Calculated properties

Task: estimate the HSE result for the N 1s core level of zinc-blende GaN (F-43m).
Answer: binding energy relative to the valence band maximum 394.70 eV

Q: What does r²SCAN give for N 1s core electrons in rock-salt chromium nitride (reference: TiN, in space group 225)?
A: The binding energy relative to the valence band maximum is 396.31 eV, the ΔBE is -0.86 eV, the initial-state component of the XPS chemical shift is -1.06 eV and the relaxation contribution to the binding energy shift is 0.20 eV.